{"formula": "9R Li", "sg": "R-3m, #166", "observed": "Li (Im-3m): shear modulus = 4.22 GPa; Li (bcc, Im-3m): Young's modulus = 11.7 GPa", "xc": "DFT-PBEsol", "near-Fermi-level density of states (DOS, window half-width ≈ 0.4 eV) [states/eV per atom]": 0.472, "G_VRH [GPa]": 4.58, "Young's modulus (Voigt–Reuss–Hill average) [GPa]": 12.38, "C11 [GPa]": 20.30, "C12 [GPa]": 14.41, "C13 [GPa]": 6.27}
{"formula": "Nb2Si8TaZr", "sg": "C222, #21", "case": "+2.4% biaxial strain in the (001) plane", "xc": "DFT (r2SCAN)", "near-Fermi-level density of states (DOS, window half-width ≈ 0.4 eV) [states/eV per atom]": 0.294, "energy relative to the unstrained structure [meV per atom]": 23.50, "mean biaxial stress (tension positive) [GPa]": 10.01}
{"formula": "CaHfPd10", "sg": "P6/mmm", "xc": "DFT-PBEsol", "near-Fermi-level density of states (DOS, window half-width ≈ 0.4 eV) [states/eV per atom]": 0.753}
{"formula": "MnFe2Pt2Ni7", "sg": "Pmmm", "xc": "DFT-PBE", "near-Fermi-level density of states (DOS, window half-width ≈ 0.4 eV) [states/eV per atom]": 0.874, "spin polarisation near the Fermi level [%]": -36.62, "maximum site-projected spin moment [μ_B]": 3.517}
{"formula": "Al4LaRh6Y", "sg": "P6/mmm, #191", "xc": "WC", "remark": "doubtful", "near-Fermi-level density of states (DOS, window half-width ≈ 0.4 eV) [states/eV per atom]": 0.517}
{"formula": "Al3Nb2Ti3", "sg": "P6_3/mcm, #193", "xc": "DFT-PBE", "near-Fermi-level density of states (DOS, window half-width ≈ 0.4 eV) [states/eV per atom]": 0.868}
{"formula": "HfMo2N3", "sg": "P-6m2, #187", "case": "+2.4% biaxial strain in the (0001) plane", "xc": "DFT-PBE", "near-Fermi-level density of states (DOS, window half-width ≈ 0.4 eV) [states/eV per atom]": 0.443}
{"formula": "Hf2ZrNbO8", "sg": "P-4m2", "case": "+2.4% biaxial strain in the (001) plane, other dimensions held", "xc": "DFT (LDA)", "remark": "doubtful: the average over energy may be far from the value at the Fermi level itself, and can even change the other way", "near-Fermi-level density of states (DOS, window half-width ≈ 0.4 eV) [states/eV per atom]": 0.252}
{"formula": "CW3", "sg": "Pnma, #62", "case": "-0.8% biaxial strain in the (010) plane", "xc": "DFT (LDA)", "near-Fermi-level density of states (DOS, window half-width ≈ 0.4 eV) [states/eV per atom]": 0.432, "energy relative to the unstrained structure [meV per atom]": 3.200, "mean biaxial stress (tension positive) [GPa]": -5.079}
{"formula": "MoS8TiW2", "sg": "P3m1, #156", "case": "-3% uniaxial strain along [11-20]", "xc": "optB88-vdW", "remark": "doubtful: the average over energy may be far from the value at the Fermi level itself, and can even change the other way", "near-Fermi-level density of states (DOS, window half-width ≈ 0.4 eV) [states/eV per atom]": 0.137}
{"formula": "zeta phase FeZn13", "case": "+4.5% shear strain between [100] and [010]", "xc": "WC", "near-Fermi-level density of states (DOS, window half-width ≈ 0.4 eV) [states/eV per atom]": 0.300}
{"formula": "Cs4FP", "sg": "Pmn2_1, #31", "xc": "DFT-PBEsol", "near-Fermi-level density of states (DOS, window half-width ≈ 0.4 eV) [states/eV per atom]": 0.314}
{"formula": "Th3Tl5", "sg": "Cmcm, #63", "case": "+1% biaxial strain in the (001) plane", "xc": "DFT (r2SCAN)", "near-Fermi-level density of states (DOS, window half-width ≈ 0.4 eV) [states/eV per atom]": 0.555, "energy relative to the unstrained structure [meV per atom]": 2.144, "mean biaxial stress (tension positive) [GPa]": 1.199}
{"formula": "CrO6Se2", "sg": "P2_1/c, #14", "xc": "DFT-PBE", "near-Fermi-level density of states (DOS, window half-width ≈ 0.4 eV) [states/eV per atom]": 0.304, "spin polarisation near the Fermi level [%]": 100, "maximum site-projected spin moment [μ_B]": 1.986}
{"formula": "GaIn10Sn", "sg": "C2, #5", "case": "-1.2% biaxial strain in the (001) plane", "xc": "DFT-PBE", "near-Fermi-level density of states (DOS, window half-width ≈ 0.4 eV) [states/eV per atom]": 0.466, "mean biaxial stress (tension positive) [GPa]": -0.615}
{"formula": "C3Hf2N3Zr4", "sg": "C2/m, #12", "case": "+2.4% biaxial strain in the (100) plane", "xc": "DFT-PBE", "near-Fermi-level density of states (DOS, window half-width ≈ 0.4 eV) [states/eV per atom]": 0.260, "energy relative to the unstrained structure [meV per atom]": 22.40, "mean biaxial stress (tension positive) [GPa]": 11.65}
{"formula": "EuHfKNbO6", "sg": "P4/nmm, #129", "xc": "DFT-PBEsol", "near-Fermi-level density of states (DOS, window half-width ≈ 0.4 eV) [states/eV per atom]": 0.336, "spin polarisation near the Fermi level [%]": 74.04, "maximum site-projected spin moment [μ_B]": 6.675, "total energy with respect to the F-43m-ordered phase [meV per atom]": 12.32}
{"formula": "Ruddlesden–Popper Cl2Co2O5Sr3", "case": "-1.5% uniaxial strain along [110]", "xc": "PBE+D3(BJ)", "near-Fermi-level density of states (DOS, window half-width ≈ 0.4 eV) [states/eV per atom]": 0.572, "spin polarisation near the Fermi level [%]": -66.97, "energy relative to the unstrained structure [meV per atom]": 1.855, "uniaxial normal stress (compression negative) [GPa]": -2.647}
{"formula": "AlN6Sc4Y", "sg": "P4mm, #99", "case": "+2% biaxial strain in the (001) plane", "xc": "TPSS", "remark": "doubtful: the average over energy may be far from the value at the Fermi level itself, and can even change the other way", "near-Fermi-level density of states (DOS, window half-width ≈ 0.4 eV) [states/eV per atom]": 0.028}
{"formula": "CaMg14Nb", "sg": "P-6m2, #187", "case": "+0.8% biaxial strain in the (0001) plane", "xc": "DFT-PBEsol", "near-Fermi-level density of states (DOS, window half-width ≈ 0.4 eV) [states/eV per atom]": 0.615, "energy relative to the unstrained structure [meV per atom]": 0.828, "mean biaxial stress (tension positive) [GPa]": 0.727}
{"formula": "N6NbTa5", "sg": "P-62m, #189", "xc": "DFT-PBEsol", "near-Fermi-level density of states (DOS, window half-width ≈ 0.4 eV) [states/eV per atom]": 0.113}
{"formula": "CoGe2", "sg": "Cmce", "case": "+1% biaxial strain in the (001) plane, other dimensions held", "xc": "DFT-PBEsol", "near-Fermi-level density of states (DOS, window half-width ≈ 0.4 eV) [states/eV per atom]": 0.426, "energy relative to the unstrained structure [meV per atom]": 2.925, "mean biaxial stress (tension positive) [GPa]": 3.343}
{"formula": "O8Ti3V", "sg": "C222, #21", "case": "-2% uniaxial strain along [100]", "xc": "DFT-PBEsol", "remark": "doubtful", "near-Fermi-level density of states (DOS, window half-width ≈ 0.4 eV) [states/eV per atom]": 0.280, "spin polarisation near the Fermi level [%]": 86.90}
{"formula": "TaWSe4", "sg": "P-3m1", "case": "+1.6% uniaxial strain along [1-100]", "xc": "PBE+D3(BJ)", "near-Fermi-level density of states (DOS, window half-width ≈ 0.4 eV) [states/eV per atom]": 0.352, "energy relative to the unstrained structure [meV per atom]": 2.580, "uniaxial normal stress (compression negative) [GPa]": 2.548}
{"formula": "Ge3PbSi2", "sg": "C222, #21", "case": "+3% biaxial strain in the (010) plane, other dimensions held", "xc": "DFT-PBE", "near-Fermi-level density of states (DOS, window half-width ≈ 0.4 eV) [states/eV per atom]": 0.108, "energy relative to the unstrained structure [meV per atom]": 16.39, "mean biaxial stress (tension positive) [GPa]": 3.325}
{"formula": "CrN3NbV", "sg": "P-6, #174", "xc": "LAK", "near-Fermi-level density of states (DOS, window half-width ≈ 0.4 eV) [states/eV per atom]": 0.233, "spin polarisation near the Fermi level [%]": 42.05, "maximum site-projected spin moment [μ_B]": 1.932}
{"formula": "GeSnTe4", "sg": "Cmc2_1, #36", "case": "-0.75% biaxial strain in the (010) plane", "xc": "rev-vdW-DF2", "near-Fermi-level density of states (DOS, window half-width ≈ 0.4 eV) [states/eV per atom]": 0.442}
{"formula": "Al4Ta3C6", "sg": "R-3m", "xc": "DFT (LDA)", "near-Fermi-level density of states (DOS, window half-width ≈ 0.4 eV) [states/eV per atom]": 0.219}
{"formula": "B4Co3Ni5", "sg": "Amm2, #38", "case": "-1% biaxial strain in the (001) plane", "xc": "DFT-PBE", "near-Fermi-level density of states (DOS, window half-width ≈ 0.4 eV) [states/eV per atom]": 0.881, "spin polarisation near the Fermi level [%]": -26.37, "maximum site-projected spin moment [μ_B]": 0.760, "energy relative to the unstrained structure [meV per atom]": 2.618, "mean biaxial stress (tension positive) [GPa]": -4.473}
{"formula": "GaGe2SbTe5", "sg": "P3m1, #156", "case": "P3m1 order with 30% unlike pairs", "xc": "DFT (LDA)", "near-Fermi-level density of states (DOS, window half-width ≈ 0.4 eV) [states/eV per atom]": 0.340, "energy measured from that of the P3m1 ordering with an unlike-pair fraction of 20% [meV per atom]": 2.048}
{"formula": "MnNiSb6", "sg": "C2/m, #12", "xc": "DFT (LDA)", "near-Fermi-level density of states (DOS, window half-width ≈ 0.4 eV) [states/eV per atom]": 0.462, "spin polarisation near the Fermi level [%]": -57.70, "maximum site-projected spin moment [μ_B]": 1.189}
{"formula": "TaSn3Se8", "sg": "P2/m", "case": "+1% biaxial strain in the (010) plane, other dimensions held", "xc": "PBE+D3(BJ)", "near-Fermi-level density of states (DOS, window half-width ≈ 0.4 eV) [states/eV per atom]": 0.240, "energy relative to the unstrained structure [meV per atom]": 1.322, "mean biaxial stress (tension positive) [GPa]": 0.831}